## MgZn4Te5 in I-4
HSEsol results
magnetization M: 0.00 μB per atom

## Cu2In3Al in P4/nmm
r²SCAN results
magnetization M: 0.00 μB per atom

## LiYMg2Cd4Te8 in P-3m1
HSEsol results
magnetization M: 0.00 μB per atom

## gallium monoselenide in R-3m
HSE06 results
magnetization M: 0.00 μB per atom

## RbKBaCu in P-3m1
r²SCAN results
magnetization M: 0.00 μB per atom

## BeSiTe2 in R3m
r²SCAN+rVV10 results
magnetization M: 0.00 μB per atom

## Si2OS3 in C2
r²SCAN+D4 results
magnetization M: 0.00 μB per atom

## Na2CN2 in R-3m
r²SCAN results
magnetization M: 0.00 μB per atom

## Zr3RuRhPtIn3 in P-6
LDA results
magnetization M: 0.00 μB per atom

## ilmenite-type zinc metasilicate
r²SCAN results
magnetization M: 0.00 μB per atom

## β-trilithium vanadate
r²SCAN+rVV10 results
magnetization M: 0.00 μB per atom

## Sr2Ir in Fm-3m
r²SCAN results
magnetization M: 0.00 μB per atom